Simulation summary

crystal & symmetry & case & method & computed HOMO-LUMO gap [eV] \\
\hline
Sn3Ge3Si10 & Cm & Ga substituting for Ge (site 1 of 3), 1 in 6 & DFT-LDA & 0.000 \\